## amorphous SiO2 with 4.1 OH per nm², N atom (in C8H18N2W; bonded to C and W; one of 2 alike) of the adsorbed product of the step O-H* + O-W(NtBu)2(NMe2)* → (O)2W(NtBu)2* + HNMe2 (earlier: W(NtBu)2(NMe2)2 binds at O-H and loses NMe2 as HNMe2), coverage 0.69 per nm²
r2SCAN ΔSCF on r2SCAN+rVV10 geometries results
remark: its lab check passed, but had no case like this; one small patch, and a learned potential made the glass; the surface is metastable, as it has a lower form; the product may have lower forms
N 1s XPS binding energy referred to the vacuum level of the surface before adsorption and calibrated to a single measured peak: 402.91 eV

## β-Si3N4 (0001) with surface densities of 6.0 nm⁻² for NH2 and 6.0 nm⁻² for NH, surface N atom (bonded to 2 H and Si, and to Hf of the adsorbate; donating an H bond to N; 0.2 Å above the adsorbate-free surface's top heavy atom) beside the adsorbed product of the step N-Hf(NMe2)3* + N2H4 → N-Hf(NMe2)2(NHNH2)* + HNMe2 (earlier: Hf(NMe2)4 binds at N-H and loses NMe2 as HNMe2), coverage 0.67 per nm²
HSE06 ΔSCF on r2SCAN+rVV10 geometries results
remark: its lab check passed, but had no case like this; the product may have lower forms
N 1s XPS binding energy referred to the vacuum level of the surface before adsorption and calibrated to a single measured peak: 402.28 eV
ΔBE(N 1s) vs. the substrate peak: 1.84 eV